Zn3PoO6 (R3) by r2SCAN => net spin moment 0.0 μB/atom